ZnO, Cu-Si pair (Cu_Zn–Si_Zn), charge +2, C1 symmetry, atom: the defect's Si, with 4 O as neighbours
functional: r2SCAN
largest principal self-force constant with all other atoms frozen: 42.9 eV/Å²
second-largest eigenvalue of the single-atom Hessian (all other atoms frozen): 37.8 eV/Å²
minimum principal value of the onsite force-constant tensor Φ_ii (all other atoms clamped): 37.1 eV/Å²

4H-SiC (space group P63mc), Al on Si's site next to interstitial O, 4H polytype, charge +1, Cs symmetry, atom: the defect's O, with 1 C, 1 Si and 1 Al as neighbours
functional: r2SCAN
largest principal self-force constant with all other atoms frozen: 47.0 eV/Å²
second-largest eigenvalue of the single-atom Hessian (all other atoms frozen): 19.1 eV/Å²
minimum principal value of the onsite force-constant tensor Φ_ii (all other atoms clamped): 5.15 eV/Å²

ferroelectric orthorhombic HfO2, Al-N pair (Al_Hf–N_O), charge +1, at a 3-fold site of O, C1 symmetry, atom: the defect's Al, with 4 O and 1 N as neighbours
functional: r2SCAN
largest principal self-force constant with all other atoms frozen: 28.2 eV/Å²
second-largest eigenvalue of the single-atom Hessian (all other atoms frozen): 17.4 eV/Å²
minimum principal value of the onsite force-constant tensor Φ_ii (all other atoms clamped): 9.10 eV/Å²

AlN, B-Ga pair (B_Al–Ga_Al), charge 0, Cs symmetry, atom: the defect's B, with 4 N as neighbours
functional: r2SCAN
largest principal self-force constant with all other atoms frozen: 16.8 eV/Å²
second-largest eigenvalue of the single-atom Hessian (all other atoms frozen): 15.2 eV/Å²
minimum principal value of the onsite force-constant tensor Φ_ii (all other atoms clamped): 14.6 eV/Å²

GaP, Cd-O pair (Cd_Ga–O_P), charge 0, C3v symmetry, atom: the defect's O, with 3 Ga and 1 Cd as neighbours
functional: r2SCAN
largest principal self-force constant with all other atoms frozen: 7.05 eV/Å²
second-largest eigenvalue of the single-atom Hessian (all other atoms frozen): 7.04 eV/Å²
minimum principal value of the onsite force-constant tensor Φ_ii (all other atoms clamped): 4.93 eV/Å²

monoclinic ZrO2, N-Ti pair (N_O–Ti_Zr), charge +2, at a 3-fold site of O, C1 symmetry, atom: the defect's N, with 1 O, 1 Ti and 1 Zr as neighbours
functional: r2SCAN
largest principal self-force constant with all other atoms frozen: 30.4 eV/Å²
second-largest eigenvalue of the single-atom Hessian (all other atoms frozen): 15.8 eV/Å²
minimum principal value of the onsite force-constant tensor Φ_ii (all other atoms clamped): 6.40 eV/Å²

MgO, Al-B pair (Al_Mg–B_Mg), charge +1, Cs symmetry, atom: the defect's Al, with 6 O as neighbours
functional: r2SCAN
largest principal self-force constant with all other atoms frozen: 17.4 eV/Å²
second-largest eigenvalue of the single-atom Hessian (all other atoms frozen): 16.7 eV/Å²
minimum principal value of the onsite force-constant tensor Φ_ii (all other atoms clamped): 13.4 eV/Å²

wurtzite GaN (space group P63mc), P on N's site next to a vacancy of Ga, charge -3, Cs symmetry, atom: the defect's P, with 3 Ga as neighbours
functional: r2SCAN
largest principal self-force constant with all other atoms frozen: 17.9 eV/Å²
second-largest eigenvalue of the single-atom Hessian (all other atoms frozen): 17.0 eV/Å²
minimum principal value of the onsite force-constant tensor Φ_ii (all other atoms clamped): 12.1 eV/Å²

HfZrO4 (space group Pc, monoclinic), Si-vacancy pair (Si_Hf–V_Hf), polar orthorhombic phase, Hf and Zr in alternate (001) planes, charge -4, C1 symmetry, atom: the defect's Si, with 4 O and 1 Zr as neighbours
functional: r2SCAN
largest principal self-force constant with all other atoms frozen: 59.4 eV/Å²
second-largest eigenvalue of the single-atom Hessian (all other atoms frozen): 37.6 eV/Å²
minimum principal value of the onsite force-constant tensor Φ_ii (all other atoms clamped): 25.2 eV/Å²

bixbyite Y2O3, Al-vacancy pair (Al_Y–V_O), charge +1, C1 symmetry, atom: the defect's Al, with 4 O as neighbours
functional: r2SCAN
largest principal self-force constant with all other atoms frozen: 19.4 eV/Å²
second-largest eigenvalue of the single-atom Hessian (all other atoms frozen): 17.8 eV/Å²
minimum principal value of the onsite force-constant tensor Φ_ii (all other atoms clamped): 15.2 eV/Å²

zinc-blende SiGe (space group F-43m, cubic), B-Sb pair (B_Ge–Sb_Si), an ordered alloy, charge 0, C3v symmetry, atom: the defect's B, with 3 Si and 1 Sb as neighbours
functional: r2SCAN
largest principal self-force constant with all other atoms frozen: 13.0 eV/Å²
second-largest eigenvalue of the single-atom Hessian (all other atoms frozen): 13.0 eV/Å²
minimum principal value of the onsite force-constant tensor Φ_ii (all other atoms clamped): 9.80 eV/Å²